4H-silicon carbide, carbon-site selenium, polytype 4H, site C_h, charge state 0, N_def = 1E20 cm^-3 / r2SCAN + T-matrix and Boltzmann transport (remark: this method missed its lab check) / mean phonon-defect scattering rate (2 THz): 0.64 ns⁻¹ / mean phonon-defect scattering rate (3 THz): 4.7 ns⁻¹ / mean phonon-defect scattering rate (4 THz): 32 ns⁻¹ / mean phonon-defect scattering rate (6 THz): 300 ns⁻¹ / mean phonon-defect scattering rate (8 THz): 120 ns⁻¹ / mean phonon-defect scattering rate (12 THz): 120 ns⁻¹
gas-phase ion-pair formation e⁻ + Rh(acac)2 → Rh(acac)⁺ + acac⁻ + e⁻, acac: acetylacetonato / ωB97M-V//ωB97X-D3(BJ) (remark: not checked against measurements) / thermochemical threshold energy at 0 K: 8.21 eV